Simulation summary

LC-ωPBE-D3(BJ)/SMD//B3LYP-D4 predicts that the aqueous cleavage of the Cd-Te bond of Cd(OH)(H2O)2-TeH (a cluster model of CdTe) by OH⁻ (3 further explicit waters, etchant at 1 mol/L, hydrolysis) (remark: this method missed its lab check; the change with temperature is unreliable; the metal has fewer neighbors than in many solids, so may react far more easily than its film; the metal may hold too few waters; ωB97M-V's barriers on metals are below measured ones) has a log10 of the Eyring rate per bond in s⁻¹ (80 °C, 1 mol/L of etchant) of 4.9. optB88-vdW//rev-vdW-DF2 predicts that the dissociation of adsorbed RuOF4 into adsorbed RuOF3 and F on CO-precovered Ru(0001) (7.9 CO per nm²) (surface cell area 1.02 nm²) (remark: the same calculation in rev-vdW-DF2 missed its lab check on clean surfaces' barriers) has an activation barrier from the adsorbed reactant of 0.35 eV, an energy of the transition state relative to the gas-phase reactant of -3.52 eV and an energy of the transition state less that on the clean surface, both relative to the gas of 0.93 eV. PBEsol ΔSCF on HSE06 geometries predicts that an added O atom (bonded to 1 H at 0.96 Å and 1 Si at 1.69 Å with an angle of 110°; 0.9 Å into the Si from the interface) at a regular Si-Si bond with added H and OH (charge 0; 1.0 Å into the Si from the interface) in a stack of nitrided SiO2 layer on (001)-oriented Si (remark: atoms' shifts narrowly missed their lab check; one small model of the interface; includes this model's interface dipole) has a core-level O 1s binding-energy shift (relative to the mean line inside the amorphous SiO2 without the defect) of -0.43 eV, an initial-state part of the O 1s shift (relative to the mean line inside the amorphous SiO2 without the defect) of 0.46 eV and a final-state (screening) part of the O 1s shift (relative to the mean line inside the amorphous SiO2 without the defect) of -0.89 eV. rev-vdW-DF2 predicts that the reaction Ti(N(CH3)2)2(NH3)(Cp)* → Ti(N(CH3)2)(NH3)(Cp)* + N(CH3)2* on N/Ti-terminated TiN(100) (remark: this method puts whole depositions too far uphill) has a reaction energy (each species adsorbed separately) of -0.23 eV.